Calculations on CuMn₂Se₄ (space group Fd3̄m) (spins tetrahedral) with PBEsol yield a largest spin moment on one atom of 2.667 μB and an energy relative to the parallel start of 19.57 meV per Mn atom.